When O-site C (C$_\text{O}$) in HfZrO$_{4}$ (HZO) [Pc] (O position, neighbour shell 2 Hf + 2 Zr averaging 2.19 Å, spin moment 0 μB at q = +2, 1 μB at q = +1, metastable at q = +1) is calculated with HSE06 (remark: it has rearranged away from the named sites; one charge is never the lowest (negative U)), the mass-weighted displacement ΔQ between the charge states (+2/+1) is 3.25 amu^½ Å and the largest displacement of an atom between the charge states (+2/+1) is 0.21 Å.

When gaseous GaCl(OMe) (name: chloro(methoxo)gallium) is calculated with binary-encounter-Bethe (BEB) theory on G0W0 levels//ωB97X-D3(BJ) (remark: not checked against measurements), the electron-impact ionization rate coefficient (Maxwellian electrons, kT = 2 eV) is 2.9e-16 m³/s, the electron-impact ionization rate coefficient (Maxwellian electrons, kT = 3 eV) is 2.4e-15 m³/s, the electron-impact ionization rate coefficient (Maxwellian electrons, kT = 5 eV) is 1.5e-14 m³/s and the electron-impact ionization rate coefficient (Maxwellian electrons, kT = 10 eV) is 7.8e-14 m³/s.

We ran DD-PBE0 on HSE06 geometries on the Zr-Ca pair (Zr$_\text{Al}$–Ca$_\text{Al}$) in wurtzite aluminum nitride (charge +1, spin 1/2, about C1 symmetry, nucleus: Ca with 5 N at 2.16 to 2.76 Å, part of the defect, 2.19 Å from the atom with the most spin) and found that its net spin on the atom (in its Voronoi cell) is 0.048 electrons.

We ran r2SCAN on a Ga atom (bonded to 5 O at 1.87 to 2.03 Å) (the lower in coupling of 2 such) in Ga$_{2}$O$_{3}$ in the amorphous phase (no defects, quench #7) (remark: such values missed their lab check; a learned potential made the glass) and found that its quadrupole coupling C_Q of ⁷¹Ga is -15.0 MHz and its field-gradient asymmetry η is 0.31.

We ran r²SCAN+rVV10 on the etch step (*C)3Si• + CH3F(g) → (*C)3SiF + CH3(g) (the dangling bond taking F from CH3F) on (0001)-oriented 4H-SiC in which every outermost silicon atom carries one hydrogen atom (0.98 nm² surface cell) (remark: not checked against measurements; on the hexagonally stacked one of this polytype's two terraces) and found that its adsorption energy before reaction (negative if bound) is -0.13 eV, its reaction energy (from the separated reactants to the separated products) is -1.87 eV, its reaction energy (from the separated reactants to the adsorbed products, before desorption) is -1.97 eV and its desorption energy of the gaseous product is 0.10 eV.

We ran PBEsol on the band of the O-H stretch of hydrogen-bonded OH bonded to two Hf (the lower in wavenumber of 2 such; one mode per cell) at the reacting site after the step O-H* + O-Hf(OH)3* → (O)2Hf(OH)2* + H2O (earlier: HfCl4 binds at O-H and loses Cl as HCl, then H2O replaces the grafted group's Cl with OH, releasing HCl (three times)) on hydroxylated m-HfO$_{2}$($\bar{1}$11) (2.3 terminal OH and 2.3 μ-OH per nm²) (cell area 1.3 nm²) (remark: not checked against measurements; the product may have lower forms) and found that its infrared intensity (per cell, field normal to the surface) is 36 km/mol.

When a Zn atom (bonded to 4 O; 3.29 Å from the defect) at an O vacancy with one H 2.7 Å away (charge -1; as H on metal; the missing O was bonded to 1 Ga and 2 Zn; the metals nearest to the vacant site are Ga at 1.4 Å, Zn at 1.8 Å, Ga at 2.9 Å, Zn at 3.4 Å and Ga at 3.7 Å) in low-density a-InGaZnO$_{4}$ model with ρ = 5.53 g·cm⁻³ is calculated with LAK on r²SCAN geometries (remark: such values missed their lab check; a learned potential made the glass; metals trap two of the electrons, and in HSE06 such forms are almost never as stable as charge +1), the quadrupole coupling C_Q of ⁶⁷Zn is 29.4 MHz.

When layered hexagonal (held flat) AlN with Mg on 12.5% of the cation sites and Hf on 12.5% of the cation sites, with the dopants confined to every second basal plane (stress-free, Al36Mg6Hf6N48 cell) is calculated with PBEsol (remark: not checked against measurements), the lattice constant a is 3.395 Å and the lattice constant c is 4.252 Å.

When gaseous SnCl2(OiPr) (name: dichloro(isopropoxo)tin) is calculated with CCSD(T)//ωB97X-D3(BJ) (remark: not checked against measurements), the vertical ionization energy is 8.94 eV, the vertical electron affinity is 3.00 eV, the adiabatic electron affinity is 3.89 eV and the anion vertical detachment energy is 4.52 eV.

We ran ωB97M-V//ωB97X-D3(BJ) on the gas-phase dissociative electron attachment e⁻ + Co(NH2)(cod) → Co(NH2)⁻ + cod (cod: 1,5-cyclooctadiene) (remark: not checked against measurements) and found that its thermochemical threshold energy at 0 K is 1.00 eV.

When a Si dangling bond (backed by three Si) with added S near the interface of HfO2 on Si(001) (0.6 Å into the Si from interface 1, the upper (001) face of Si against HfO2) is calculated with HISS (remark: one site in one model; the site was built around H, so may be tight; a lower structure may be missing; the passivant also bonds to other atoms; the defect moves or rebonds away from this site; not checked against measurements), the binding energy (positive if bound) relative to a free S atom (charge 0 before and after) is 3.94 eV, the binding energy (positive if bound) relative to a free S atom (Fermi level at mid-gap of Si) is 3.94 eV and the binding energy (positive if bound) relative to a free S atom (Fermi level at the CBM of Si) is 3.72 eV.

We ran r2SCAN on Zn substituted at the Ta position in non-crystalline Ta$_{4}$N (averaged over sites) (remark: not checked against measurements; a learned potential made the glass; sites were chosen for an easy hop of the host's atom) and found that its binding energy to a neighbouring Ta vacancy (positive if they attract) is 0.05 eV, its barrier to hop into a neighbouring Ta vacancy is 0.42 eV and its activation energy of the vacancy hop relative to Ta's own (barrier difference less binding) is -0.46 eV.

When a surface O atom (bonded to Si, and to Zn of the adsorbate; 0.2 Å below the adsorbate-free surface's top heavy atom) beside the adsorbed product of the step O-ZnMe* + O3 → O-Zn(OOOMe)* (earlier: ZnMe2 binds at O-H and loses Me as CH4) on α-cristobalite SiO2(101) with 4.9 single silanols per nm² (coverage 0.61 per nm²) is calculated with HSE06 ΔSCF on r²SCAN+rVV10 geometries (remark: its lab check passed, but had no case like this; the product may have lower forms), the core-level O 1s binding energy (from the vacuum level of the adsorbate-free surface, calibrated to one measured line) is 536.37 eV and the core-level O 1s binding-energy shift (relative to the substrate's own line) is -1.58 eV.

When Si-site Bi (Bi$_\text{Si}$) in beta-silicon nitride (q = -1, Bi relaxed into a vacancy–Bi_i-like complex, phonon–electron scattering omitted, n$_{def}$ = 1 × 10^20 cm^-3) is calculated with r²SCAN + T-matrix and Boltzmann transport (remark: this method missed its lab check on dopants that give free carriers; the defect's scattering is probably a little low; this method makes the pure crystal's conductivity far too high), the lattice thermal conductivity at 300 K (perpendicular to c) is 39.5 W/(m K) and the lattice thermal conductivity at 300 K (along c) is 73.1 W/(m K).

We ran transition-state theory on r²SCAN+rVV10 with PBEsol's prefactor on a Pt adatom on Mo(100) (remark: this method missed its lab check on barriers; the slab's magnetism may be an artefact) and found that its rate per path of hopping in the easiest direction (25 °C) is 0.00023 s⁻¹, its rate per path of hopping in the easiest direction (100 °C) is 0.37 s⁻¹, its rate per path of hopping in the easiest direction (250 °C) is 1700 s⁻¹ and its rate per path of hopping in the easiest direction (400 °C) is 180000 s⁻¹.

We ran HSEsol on Ge on Ga's site next to Li on Ga's site in wurtzite GaN [P63mc] (in its lowest form at each charge) (remark: its two charges lie on unlike sites or axes; not checked against measurements) and found that its transition level above valence band (+1/0) is 0.21 eV, its pressure coefficient of the transition level's height above the valence band (+1/0) is -8 meV/GPa and its pressure coefficient of the transition level's depth below the conduction band (+1/0) is 45 meV/GPa.

We ran r²SCAN ΔSCF on r²SCAN+rVV10 geometries on a C atom (in a molecule with no bond to the surface; bonded to 2 H and 2 C; one of 2 alike) of intact adsorbed BuOH on hydroxylated α-Al$_{2}$O$_{3}$(0001) (15.3 bridging OH/nm²) (surface coverage 0.73 nm⁻²) (remark: not checked against measurements) and found that its core-level C 1s binding-energy shift (relative to C bonded to 2 H and 2 C in gaseous BuOH, a mean over 2 such atoms) is -0.88 eV, its initial-state part of the C 1s shift (relative to C bonded to 2 H and 2 C in gaseous BuOH, a mean over 2 such atoms) is -0.03 eV and its final-state (screening) part of the C 1s shift (relative to C bonded to 2 H and 2 C in gaseous BuOH, a mean over 2 such atoms) is -0.85 eV.

We ran HISS on Zr-site Pt (Pt$_\text{Zr}$) in monoclinic zirconia (total magnetization (μB): 1 for q = -1, 0 for q = -2, metastable minimum for q = -1) (remark: one charge is never the lowest (negative U); the host also self-traps holes; such barriers missed their lab check, and real ones can be far lower) and found that its Marcus capture barrier (hole capture at charge -2) is 0.70 eV.

When the vapor-phase exchange reaction [Rh(acac)(cod)] + BCl$_{3}$ → [Rh(cod)Cl] + BCl$_{2}$OC(CH$_{3}$)(CHC(CH$_{3}$)(O)) (acac: acetylacetonate, cod: 1,5-cyclooctadiene) is calculated with transition-state theory with Eckart tunneling on r²SCAN-D4//ωB97X-D3(BJ) (remark: not checked against measurements; overstated, as the saddle lies below the reactants), the log10 of the rate constant in cm³ molecule⁻¹ s⁻¹ (100 °C, high-pressure limit) is -14.8, the log10 of the rate constant in cm³ molecule⁻¹ s⁻¹ (200 °C, high-pressure limit) is -14.9, the log10 of the rate constant in cm³ molecule⁻¹ s⁻¹ (300 °C, high-pressure limit) is -15.0 and the log10 of the rate constant in cm³ molecule⁻¹ s⁻¹ (400 °C, high-pressure limit) is -15.0.

We ran HSE06 ΔSCF on r²SCAN geometries on a Ga atom (with a share of the trapped electrons; neighbours O at 1.87, 1.91 and 1.93 Å; nearest metal In at 2.93 Å; 1.49 Å from the defect) at an O vacancy (charge 0; the missing O was bonded to 1 In and 2 Ga; nearest metals Ga at 1.5 Å, In at 2.1 Å, Ga at 2.1 Å, In at 3.0 Å and In at 3.5 Å) in amorphous In-Ga oxide (In:Ga = 2:1) (remark: not checked against measurements; a learned potential made the glass) and found that its core-level Ga 2p binding-energy shift (relative to its element's mean in the defect-free film) is -0.63 eV.

When Ir on Ga's site in zinc-blende GaP [F-43m] is calculated with HSE06, the distance from the Ir atom to its nearest neighbour, P (charge +2) is 2.26 Å, the displacement of the Ir atom from the lattice site (charge +2) is 0.07 Å, the distance from the Ir atom to its nearest neighbour, P (charge 0) is 2.26 Å, the displacement of the Ir atom from the lattice site (charge 0) is 0.21 Å, the distance from the Ir atom to its nearest neighbour, P (charge -1) is 2.26 Å and the displacement of the Ir atom from the lattice site (charge -1) is 0.18 Å.

We ran ωB97X-D3(BJ) on the transition state of the gas-phase protolysis BClI2 + HI → BI3 + HCl (singlet path) and found that its H-Cl distance (forming bond) is 1.58 Å and its H-Cl Mayer bond order (forming bond) is 0.41.

When an ordered monolayer of the carboxylic acid C7H6O2 (R-COOH → RCOO* + ½ H2, R = phenyl) on clean W(110) single-crystal surface (surface density 4.04 molecules per nm², 2 in each cell) is calculated with r²SCAN+rVV10 on rev-vdW-DF2 geometries (remark: not checked against measurements; a carboxylate has bent over, and binds through its carbon too; a ring has leant over, and binds through its carbons), the reaction energy per molecule (from the uncoated surface and the gas, negative if favourable) is -2.75 eV.

We ran CCSD(T)//ωB97X-D3(BJ) on the gas-phase reaction between In(CH$_{3}$)$_{3}$ and GeH$_{2}$ yielding the insertion product In(GeH$_{2}$CH$_{3}$)(CH$_{3}$)$_{2}$ and found that its reaction enthalpy at 298 K is -214.8 kJ/mol.